1. NaLiGe2Ta2O10 (C2): DFT (PBEsol) electron effective mass 0.64 m_e
2. HfSnS₄ (Imma): DFT (PBE) electron effective mass 0.19 m_e
3. SnGeBi₄Te₈ (C2/m): DFT (LDA) electron effective mass 0.11 m_e
4. PbHgTe₂ (P3m1), nanosheet, 1 ML: rev-vdW-DF2 electron effective mass 0.06 m_e
5. silver iodate (P6₃): PBE+D3(BJ) electron effective mass 1.21 m_e
6. MgCd₃S₂Se₂ (Cm): DFT (PBEsol) electron effective mass 0.12 m_e
7. Bi4TeS3Se2 (P2/m): optB88-vdW electron effective mass 0.16 m_e
8. CsRb₃Br₂I₂ (I4mm): revPBE electron effective mass 0.34 m_e
9. Y₂Sc₂AlIn₃N₈ (P2): DFT (PBE) electron effective mass 0.18 m_e
10. ZnCd₃TeSe₂S (Cm): DFT (PBEsol) electron effective mass 0.07 m_e
11. KYCdAs₂ (Cmc2₁): DFT (PBEsol) electron effective mass 0.34 m_e
12. Mg3Zn3S2Se3Te (Pm): DFT (LDA) electron effective mass 0.14 m_e
13. Al₂In₂P₂AsSb (Pmm2): DFT (LDA) electron effective mass 0.10 m_e
14. CdHg₃I₈ (Pmm2): DFT (LDA) electron effective mass 0.18 m_e
15. scandium niobate (I4̄m2): DFT (PBE) (remark: doubtful) electron effective mass 0.48 m_e
16. YScTa₂O₈ (P1): DFT (PBE) (remark: doubtful) electron effective mass 2.14 m_e
17. Cd₂Sn₃O₈ (C2/m): DFT (r2SCAN) electron effective mass 0.24 m_e
18. BeZn₅O₆ (P31m): DFT (PBE) electron effective mass 0.21 m_e
19. YScTaNbO₈ (P2): WC (remark: doubtful) electron effective mass 2.70 m_e
20. Ge₃Si₃P₄As₂ (Cm): DFT (LDA) electron effective mass 0.30 m_e
21. InGaSc₂O₆ (Cm): DFT (PBE) electron effective mass 0.38 m_e
22. HfTiZr₂O₈ (P4̄2m): vdW-DF-cx (remark: doubtful) electron effective mass 2.16 m_e
23. Lu₂GeSiO₇ (Cm): DFT (r2SCAN) electron effective mass 0.44 m_e
24. CdI2-type hafnium disulfide, nanosheet, 2 monolayers: DFT (PBEsol) electron effective mass 0.43 m_e
25. Na5InSe2S2 (P21): vdW-DF-cx electron effective mass 0.26 m_e
26. Ga₃Al₃As₅N (P31m): DFT (PBEsol) electron effective mass 0.11 m_e
27. Hf₄PtS₈Se₂ (Cm): r2SCAN+D3(BJ)-ATM electron effective mass 0.98 m_e
28. Cs₃P₂BrCl₈ (C2/m): DFT (PBEsol) (remark: doubtful) electron effective mass 0.59 m_e
29. In3GaTe4 (Pm), sheet, 1 layer: PBE+D3(BJ) electron effective mass 0.19 m_e
30. ZrSnS₄ (P2/m): r2SCAN+rVV10 (remark: doubtful: the gap is so narrow that the bands may be inverted) electron effective mass 0.42 m_e
31. In2SeS (Pmn21): DFT (PBEsol) electron effective mass 0.32 m_e
32. MgZnI₄ (P2/m): PBEsol+D3(BJ) electron effective mass 0.77 m_e